Simulation summary

crystal & space group & case & method & remark & result \\
\hline
tetragonal PdO & P4$_2$/mmc & - & PET-OMAD-S (machine-learned potential) & - & arithmetic mean of the Voigt and Reuss shear moduli 33.87 GPa; E$_{Hill}$ 95.16 GPa; stiffness matrix element C11 212.6 GPa; stiffness matrix element C12 98.78 GPa; stiffness matrix element C13 163.2 GPa; stiffness matrix element C33 325.3 GPa \\
HfSn$_2$GeO$_8$ & Cmm2 & - & r²SCAN+D3(BJ) & without LO-TO splitting & highest-frequency Γ mode without LO–TO splitting 804 1/cm \\
K$_4$SiGeSb$_4$ & I222 & - & SCAN+rVV10 & - & harmonic mean of the directional hole effective masses 0.697 m0 \\
Hf-Rh-Pt-Mg compound HfRhPtMg & I$\bar{4}$m2 & - & PET-OMat-S (machine-learned potential) & - & arithmetic mean of the Voigt and Reuss shear moduli 60.30 GPa; E$_{Hill}$ 160.7 GPa; stiffness matrix element C11 213.8 GPa; stiffness matrix element C12 112.4 GPa; stiffness matrix element C13 143.2 GPa; stiffness matrix element C33 215.8 GPa \\
Ga$_3$AlAs$_2$Sb$_2$ & P3m1 & - & optPBE-vdW & - & stiffness matrix element C44 25.58 GPa; Poisson's ratio (Hill) 0.247; Vickers hardness predicted by an empirical model 4.669 GPa; polycrystalline longitudinal sound velocity 4.368 km/s; polycrystalline transverse sound velocity 2.531 km/s; Debye temperature derived from elastic moduli 278.5 K \\
CsAuCaTe$_2$ (cesium gold calcium telluride) & Cmme & - & HSE06 hybrid DFT & without LO-TO splitting & highest-frequency Γ mode without LO–TO splitting 227 1/cm \\
RbY$_2$TlS$_4$ (rubidium yttrium thallium sulfide) & P$\bar{6}$m2 & - & HSE06 hybrid DFT & without LO-TO splitting & highest-frequency Γ mode without LO–TO splitting 313 1/cm \\
GaAl$_2$P$_2$Sb & I$\bar{4}$m2 & - & DFT (PBEsol) & - & lowest optical phonon frequency at Γ (imaginary shown as negative) 71.25 1/cm \\
Bi$_2$Ti$_4$O$_{11}$ (bismuth titanium oxide) & C2/m & +0.5% uniaxial strain along [010] & PET-OMAD-S (machine-learned potential) & - & strain energy 0.217 meV per atom; uniaxial stress (+ tensile, − compressive) 1.173 GPa \\
La$_3$O$_4$I & P4/mmm & - & DFT (PBEsol) & doubtful & harmonic mean of the directional hole effective masses 2.196 m0 \\
MgZn$_3$S$_2$Se$_2$ & Cmm2 & - & DFT (PBEsol) & - & static k value 9.0 \\
Nb-Sn compound Nb$_5$Sn & Cmmm & - & DFT-LDA & - & theoretical band gap 0.00 eV \\
Ru-Ir-Ni-Al compound Ru$_2$IrNi$_2$Al$_5$ & P4mm & +3% uniaxial strain along [100], other dimensions held & r2SCAN meta-GGA & - & λ$_e$-ph 0.280; electron mean free path λ (300 K) 12.06 nm \\
Cu-Ga compound Cu$_5$Ga & Cmmm & +1% biaxial strain in the (001) plane & HSE06 hybrid DFT & - & average DOS within approximately ±0.2 eV of the Fermi level 0.230 states/eV per atom; strain energy 1.113 meV per atom; average in-plane normal stress (+ tensile, − compressive) 0.731 GPa \\
Hf-Cr-In compound Hf$_2$CrIn & P4/mmm & +2.4% uniaxial strain along [100], other dimensions held & r2SCAN meta-GGA & - & average DOS within approximately ±0.2 eV of the Fermi level 0.621 states/eV per atom; mean Fermi velocity ⟨v$_F$⟩ 3.329 10⁵ m/s; strain energy 7.112 meV per atom; uniaxial stress (+ tensile, − compressive) 4.745 GPa \\
CaVNiSb$_2$ (calcium vanadium nickel antimonide) & F222 & - & r2SCAN meta-GGA & - & volume per atom 22.0 A^3/atom \\
ZrSnO$_4$ (zirconium tin oxide) & P2$_1$2$_1$2$_1$ & - & r2SCAN meta-GGA & - & maximum zone-centre phonon frequency ω$_{max}$ of the modelled cell 762.5 1/cm; excess enthalpy over a mechanical mixture of Pbca ZrO$_2$ and Pbca SnO$_2$ 15.35 meV per atom \\
TiMoC (titanium molybdenum carbide) & Pmn2$_1$ & - & WC & - & average DOS within approximately ±0.2 eV of the Fermi level 0.389 states/eV per atom \\
Ca-Cu-Ag compound CaCu$_2$Ag$_2$ & I4/mmm & - & r2SCAN meta-GGA & - & ab-plane electron-phonon resistivity at 300 K 7.457 μΩ cm; e-ph resistivity at 300 K (I ∥ c) 6.663 μΩ cm; λ$_e$-ph 0.205; electron mean free path λ (300 K) 20.39 nm \\
Tl4H4Te3Se & P1 & - & r²SCAN+rVV10 & doubtful: it includes the strain energy of another functional's geometry & excess enthalpy over a mechanical mixture of P$\bar{1}$ TlHSe and P$\bar{1}$ TlHTe 3.445 meV per atom \\
CsRbAuP (cesium rubidium gold phosphide) & Ama2 & - & r2SCAN meta-GGA & - & formation energy -0.57 eV atom⁻¹ \\
Ca$_2$Mg$_2$Au$_4$AlGa & C222 & -1.5% biaxial strain in the (010) plane & r2SCAN meta-GGA & - & lowest optical phonon frequency at Γ (imaginary shown as negative) 43.64 1/cm \\
Rh$_2$CuGe (rhodium copper germanide) & Fm$\bar{3}$m & - & rMS-RPBEl & - & volume per atom 13.1 A^3/atom \\
Sr3Ca3GeO8 & C2/m & +1.5% biaxial strain in the (001) plane & r2SCAN meta-GGA & - & longest Ca–neighbour distance in the first coordination sphere 2.499 Å; strain perpendicular to the (001) plane -0.820 % \\
V-Rh compound VRh & Cmmm & +3% biaxial strain in the (100) plane & TM & - & theoretical band gap 0.00 eV \\
Mg-Y-Sc compound Mg$_2$Y$_3$Sc & P4/mmm & - & HSE06 hybrid DFT & - & formation energy -0.08 eV atom⁻¹ \\
Ag$_2$HfCl$_6$ (silver hafnium chloride) & P$\bar{3}$1m & - & r²SCAN+rVV10 & - & formation energy -1.50 eV atom⁻¹ \\
MgCu2SiSeTe3 & Cm & +0.75% biaxial strain in the (001) plane & HSE06 hybrid DFT & - & unit-cell parameter a 8.591 Å; cell length b 8.632 Å; c lattice constant 7.128 Å; D$_{calc}$ 4.997 g/cm3; average nearest-neighbour interatomic distance 2.473 Å; distance from selenium to the closest atom in its first coordination shell 2.322 Å \\
Mg$_2$Cd$_2$Hg$_2$TeS$_5$ & C2 & +3% uniaxial strain along [010] & MACE-MPA-0 (machine-learned potential) & - & strain energy 1.550 meV per atom; uniaxial stress (+ tensile, − compressive) 0.638 GPa \\
delafossite LaCuO$_2$ & - & +1% uniaxial strain along [11-20] & r2SCAN meta-GGA & - & lowest optical phonon frequency at Γ (imaginary shown as negative) 113.8 1/cm \\
HgWO$_4$ (mercury tungsten oxide) & I4$_1$/a & - & PET-OMat-S (machine-learned potential) & - & lowest optical phonon frequency at Γ (imaginary shown as negative) 54.97 1/cm \\
K$_6$Zn$_3$O (potassium zinc oxide) & C2/m & - & DFT (PBEsol) & - & volume per atom 34.6 A^3/atom \\